Ba3Lu2O7 (I4/mmm), at 6 GPa
functional: DFT (PBEsol)
density of states within about 0.4 eV of the Fermi level: 0.729 states/eV per atom

yttrium lutetium silver oxide YLuAgO$_{2}$ (I4mm)
functional: rVV10
density of states within about 0.4 eV of the Fermi level: 0.202 states/eV per atom